Calculated properties

Crystal & Case & Method & Remark & Solution energy (taking up rock-salt CaO and giving off monoclinic HfO2) [eV per Ca] & Change on doping in the vacuum-level step (face near the dopants minus far face) [eV] \\
\hline
free-standing (-111) slab of monoclinic (P21/c) Hf0.5Zr0.5O2 with 6 cation layers & Hf and Zr in alternate planes, bare, 1 Ca on Hf sites and 1 O vacancy per 44 Å² cell, dopants in the outermost cation layer & LDA on r²SCAN+rVV10 geometries & not checked against measurements & -0.615 & -0.82 \\